DFT results

compound & system & functional & remark & result \\
\hline
gaseous GaF2(OMe2) & name: (dimethyl ether)difluorogallium & ωB97M-V//ωB97X-D3(BJ) & not checked against measurements & adiabatic IE 7.04 eV \\
gaseous SiOF & name: fluorooxosilicon & B2GP-PLYP-D3(BJ)//ωB97X-D3(BJ) & - & adiabatic IE 10.02 eV \\
gaseous InH2(NHMe2) & name: (dimethylamine)dihydridoindium & ωB97M-V//ωB97X-D3(BJ) & not checked against measurements & adiabatic IE 5.43 eV \\
gaseous ReI4 & name: rhenium tetraiodide & ωB97M-V//ωB97X-D3(BJ) & not checked against measurements & adiabatic IE 7.63 eV; EA_ad 3.67 eV \\
gaseous VI2 & name: vanadium diiodide & B2GP-PLYP-D3(BJ)//ωB97X-D3(BJ) & not checked against measurements; spin-contaminated & adiabatic IE 8.73 eV \\
gaseous HfCl3(SMe2) & name: trichloro(dimethyl sulfide)hafnium & ωB97M-V//ωB97X-D3(BJ) & not checked against measurements & adiabatic IE 5.76 eV \\
gaseous TiBr4 & name: titanium tetrabromide & B2GP-PLYP-D3(BJ)//ωB97X-D3(BJ) & not checked against measurements & adiabatic IE 10.27 eV; EA_vert 2.13 eV; EA_ad 2.61 eV; VDE of the anion 2.87 eV \\
gaseous Zn(OSiH3) & name: (siloxo)zinc & r2SCAN-D4//ωB97X-D3(BJ) & not checked against measurements; the ion is at best metastable & adiabatic IE 8.87 eV \\
gaseous Mo(C4H6)(CO)2 & name: (butadiene)dicarbonylmolybdenum & B2GP-PLYP-D3(BJ)//ωB97X-D3(BJ) & not checked against measurements; a ground state's spin is unsure & adiabatic IE 7.28 eV \\
gaseous MgFCl & name: chlorofluoromagnesium & PBE0-D3(BJ)//ωB97X-D3(BJ) & not checked against measurements & adiabatic IE 11.48 eV; EA_vert 0.52 eV; EA_ad 1.01 eV; VDE of the anion 1.71 eV \\
gaseous NbF5(C2H4) & name: (ethylene)pentafluoroniobium & PBE0-D3(BJ)//ωB97X-D3(BJ) & not checked against measurements; DFT may falsely share the charge between the ion's pieces & first adiabatic ionization energy (cation fragmented but still loosely held together) 9.95 eV \\
gaseous PtF3 & name: platinum trifluoride & r2SCAN-D4//ωB97X-D3(BJ) & not checked against measurements; a ground state's spin is unsure & adiabatic IE 11.19 eV \\
gaseous PdF4 & name: palladium tetrafluoride & PBE0-D3(BJ)//ωB97X-D3(BJ) & not checked against measurements; a ground state's spin is unsure & first adiabatic ionization energy (cation fragmented but still loosely held together) 13.41 eV \\
gaseous CO & name: carbon monoxide & r2SCAN-D4//ωB97X-D3(BJ) & - & adiabatic IE 13.83 eV \\
gaseous MoCl4(NHMe) & name: tetrachloro(methylamido)molybdenum & ωB97M-V//ωB97X-D3(BJ) & not checked against measurements & adiabatic IE 8.92 eV \\
gaseous Al(NMe2) & name: (dimethylamido)aluminium & r2SCAN-D4//ωB97X-D3(BJ) & not checked against measurements & adiabatic IE 7.70 eV \\
gaseous IrCl(OH) & name: chloro(hydroxo)iridium & CCSD(T)//ωB97X-D3(BJ) & not checked against measurements; a ground state's spin is unsure & adiabatic IE 9.38 eV \\
gaseous NClBr2 & name: dibromochloroamine & CCSD(T)//ωB97X-D3(BJ) & not checked against measurements & adiabatic IE 9.31 eV; EA_vert 1.42 eV; EA_ad 2.43 eV; VDE of the anion 3.34 eV \\
gaseous FeS & name: iron monosulfide & r2SCAN-D4//ωB97X-D3(BJ) & not checked against measurements; a ground state's spin is unsure & adiabatic IE 8.06 eV; EA_ad 1.73 eV; VDE of the anion 1.84 eV \\
gaseous SiFClI & name: chlorofluoroiodosilyl radical & B2GP-PLYP-D3(BJ)//ωB97X-D3(BJ) & - & adiabatic IE 7.78 eV \\
gaseous Si(GeH3)F3 & name: trifluoro(germyl)silane & ωB97M-V//ωB97X-D3(BJ) & not checked against measurements & adiabatic IE 10.42 eV; EA_ad 0.08 eV; VDE of the anion 1.65 eV \\
gaseous WO(OEt)2 & name: diethoxooxotungsten & ωB97M-V//ωB97X-D3(BJ) & not checked against measurements & adiabatic IE 7.18 eV \\
gaseous AlMe2(CH2tBu) & name: dimethyl(neopentyl)aluminium & r2SCAN-D4//ωB97X-D3(BJ) & - & adiabatic IE 7.89 eV \\
gaseous CI2 & name: diiodomethylene & r2SCAN-D4//ωB97X-D3(BJ) & - & adiabatic IE 7.97 eV \\
gaseous ZnEt(nPr) & name: ethyl(propyl)zinc & CCSD(T)//ωB97X-D3(BJ) & not checked against measurements & adiabatic IE 8.15 eV \\
gaseous MnI2 & name: manganese diiodide & B2GP-PLYP-D3(BJ)//ωB97X-D3(BJ) & not checked against measurements & adiabatic IE 9.46 eV \\
gaseous CF3CHFCF3 & name: 1,1,1,2,3,3,3-heptafluoropropane & r2SCAN-D4//ωB97X-D3(BJ) & - & adiabatic IE 11.82 eV \\
gaseous V(NH2)2 & name: diamidovanadium & B2GP-PLYP-D3(BJ)//ωB97X-D3(BJ) & not checked against measurements & adiabatic IE 6.88 eV; EA_vert 0.12 eV \\
gaseous CH3Br & name: bromomethane & r2SCAN-D4//ωB97X-D3(BJ) & - & adiabatic IE 10.27 eV \\
gaseous Co(CO)(NO)(N2) & name: carbonyl(dinitrogen)(nitrosyl)cobalt & ωB97M-V//ωB97X-D3(BJ) & not checked against measurements; spin-contaminated & adiabatic IE 7.03 eV; EA_vert 0.84 eV \\
gaseous AsI3 & name: arsenic triiodide & B2GP-PLYP-D3(BJ)//ωB97X-D3(BJ) & not checked against measurements & adiabatic IE 8.85 eV; EA_ad 2.19 eV \\
gaseous TaCl4(NEtMe) & name: tetrachloro(ethylmethylamido)tantalum & PBE0-D3(BJ)//ωB97X-D3(BJ) & not checked against measurements; the ion is at best metastable & adiabatic IE 8.25 eV \\